Ca3Nb4O14 [R-3m] by r²SCAN -> bulk modulus 129 GPa
Mg3HgSe4 [Pm-3m] by r2SCAN+rVV10 -> volume 21 Å³ per atom
CoGe2O6 [P42/mnm], element: O by r2SCAN+U -> energy of a vacancy of O in a face 0.01 eV
(110) HfTiC2 surface [P4/mmm], slab: large by r²SCAN -> adsorption energy of H by r2SCAN -0.57 eV, adsorption energy of OH by r2SCAN -0.19 eV, adsorption energy of H less that of OH by r2SCAN -0.38 eV